Computed values

tetragonal KLiO4Se (space group I-4m2, No. 119) by hybrid DFT (HSE06) (remark: doubtful: it includes the strain energy of another functional's geometry) => ΔHf -0.61 eV per atom
rhombohedral AlBGa3P5 (space group R3m, No. 160) by BLYP (remark: doubtful: it includes the strain energy of another functional's geometry) => ΔHf -0.34 eV per atom
monoclinic InKP2S7 (space group C2, No. 5) by MGGAC => calculated energy gap 3.07 eV
triclinic C12H12As2S2 (space group P-1, No. 2), under 3 GPa pressure by rVV10 => mh* (harmonic average over directions) 1.101 m_e
orthorhombic AsHgSbSr2 (space group Cmc21, No. 36), biaxially strained by +0.5% in the (001) plane by hybrid DFT (HSE06) => calculated energy gap 0.46 eV
Ti7Co (space group Pm-3) by DFT-PBEsol => V/N 15.3 Å^3/atom
Ag2ZnSnS4 (space group I-42m) by DFT-PBEsol => median photon energy of the optical transitions 3.734 eV
Cd6Zn (space group R-3) by DFT-PBEsol => lowest zone-center optical phonon frequency (negative if imaginary) 34.63 cm^-1